formula; space group; case; theory; DOS near E_F (about ±0.4 eV) [states/eV per atom]
InO3Ti4; P63/mmc; same cell size and shape as Ti4InN3; SCAN; 0.573